Calculated properties

At the DFT-r2SCAN level, the (110) surface of B2 CoAl (space group Pm-3m) (6.0 Å film) shows a computed band-gap energy of 0.0 eV. Measurements on bulk CoAl (Pm-3m) find a band gap of 0 eV (metallic, no gap). According to PW91, Ga substituting for Ge (site 2 of 2) in HfZrGe2O8 (space group I-4) (1 in 4) has a total spin moment per cell of 1 Bohr magnetons and a maximum atom-resolved spin moment of 0.097 Bohr magnetons. According to DFT-PBE, Hf on the vanadium site in orthorhombic CrVO4 (16.7% Hf) has a total spin moment per cell of 17 Bohr magnetons and a maximum atom-resolved spin moment of 2.141 Bohr magnetons. At the DFT-PBE level, Sc5AlN6 (space group C2/m) shows a volume per atom of 11 Å3/atom. According to PBE+D3(BJ), W2S3Se (space group Pmm2) has an a-axis lattice constant of 3.185 Å, a length of lattice vector b of 12.34 Å and a c-axis length of 5.512 Å. According to LAK, the (010) surface of HfTiO4 (space group P21/m) (7.3 Å film) has a computed band-gap energy of 4.0 eV. Experimentally, HfTiO4 (orthorhombic, Pbcn) has an optical gap of 3.42 eV (film, annealed, indirect allowed transition, XPS Hf:Ti 0.38:0.62, optical absorption). At the DFT-r2SCAN level, Sb on the As site in omeiite (OsAs2) (space group Pnnm) (1 in 16) shows a substitution energy of 0.7 eV. At the MACE-MPA-0 (machine-learned potential) level, a neutral Ge vacancy (site 1 of 7) in Ge7Sn (space group Pmn2_1) (32-atom cell, Ge-rich) shows a formation energy E_f of 1.3 eV. At the DFT-PBE level, the Cd2ZnTe3 (100) surface (space group Imm2) (8.9 Å film) (remark: doubtful: it includes the strain energy of another functional's geometry) shows a surface energy σ of 0.3 J/m2. According to DFT (LDA), a neutral Pt vacancy in YPtCu4 (space group F-43m) (24-atom cell, from the pure elements) has a formation energy E_f of 2.6 eV. At the DFT-PBE level, Rh3Co4Ru5 (space group C2) shows a density of states N(E) averaged over approximately E_F ± 0.4 eV of 1.141 states/eV per atom, a spin polarization P close to the Fermi level of -3.25 % and a maximum atom-resolved spin moment of 1.349 Bohr magnetons. At the WC level, SmCd (space group Pm-3m) shows a density of states N(E) averaged over approximately E_F ± 0.2 eV of 4.020 states/eV per atom, a ⟨v_F⟩ of 0.910 10⁵ m/s, a spin polarization P close to the Fermi level of 84.95 % and a maximum atom-resolved spin moment of 5.705 Bohr magnetons. At the DFT-PBE level, La2NiSi3 (space group P-6m2) shows a density of states N(E) averaged over approximately E_F ± 0.2 eV of 0.730 states/eV per atom. At the DFT-PBEsol level, WMoC (space group Pnc2) shows a formation energy of -0.2 eV per atom. According to optB88-vdW, the (100) surface of ZrCuSiAs (space group P4/nmm) (7.3 Å film) (remark: doubtful: it includes the strain energy of another functional's geometry) has a surface energy σ of 1.8 J/m2. At the PBE+D3(BJ) level, an ultrathin sheet of TlGaS2 (space group P3m1) (2 layers) shows an average nearest-neighbor distance of 2.483 Å, a thickness d from the bottommost to the topmost atom of 12.90 Å and an avg. interlayer spacing of 7.889 Å.